[HISS] paramelaconite (Cu₄O₃), substitutional germanium on the copper site (4-fold site), 1/16 substitution: net μ_spin per cell = 7 Bohr magnetons, maximum spin magnetic moment on a single atom = 0.760 Bohr magnetons
[DFT-LDA] SrYZn2Ga2 (C2/m): DOS within ~0.4 eV of EF = 0.401 states/eV per atom
[MACE-MPA-0 (machine-learned potential)] In₃Pd₇ (C2/m): softest optical mode frequency at q = 0 (negative if unstable) = 56.37 cm⁻¹
[SG4] RhZnLaGe₂ (I4̄m2), neutral carbon interstitial, vs. pure elements, 25 atoms/cell (remark: doubtful: it includes the strain energy of another functional's geometry): formation energy E_f = 2.65 eV